Computed values

HSE06-D3(BJ)//r2SCAN+rVV10 gives the reaction O-[C3H9Si]* + LaCp3 → O-La(C5H5)2* + [C3H9Si]C5H5 (LaCp3 = tris(cyclopentadienyl)lanthanum) at a full inhibitor layer of (dimethylamino)trimethylsilane (bound by SiMe3(NMe2) + H* → SiC3H9* + C2H7N; 2.5 per nm²), less one molecule per cell, on OH-terminated amorphous HfO2 (6.7 OH nm⁻²) (in-plane cell area 1.19 nm²) (remark: not checked against measurements; a spectator ligand has slipped on or left its metal; one patch of a glass that a learned potential made) an ETS − E(separated reactants) of 1.07 eV and an activation barrier relative to the adsorbed state of 2.57 eV.